DFT results

orthorhombic La3CuO2Se3 (space group #62)
functional: r2SCAN
mean Bader charge (La): 1.97 e
mean Bader charge (Cu): 0.35 e
mean Bader charge (O): -1.35 e
mean Bader charge (Se): -1.18 e

rhombohedral LiSr3NbO6 (space group #167)
functional: r2SCAN
mean Bader charge (Li): 0.91 e
mean Bader charge (Sr): 1.59 e
mean Bader charge (Nb): 2.79 e
mean Bader charge (O): -1.41 e